First-principles data

orthorhombic Ge$_{2}$O$_{6}$Sn in C222, using the TiGe$_{2}$O$_{6}$ cell parameters | PBEsol | mean nearest-neighbor separation 1.751 Å | Sn-site bond length averaged over the 4 nearest neighbours 1.922 Å
Ga$_{2}$Se$_{2}$Te, two-dimensional (2D) nanosheet, using the Sb$_{2}$Se$_{2}$Te cell parameters | LDA | mean nearest-neighbor separation 2.681 Å | out-of-plane distance between the outermost atoms 5.769 Å | Ga-site bond length averaged over the 6 nearest neighbours 2.754 Å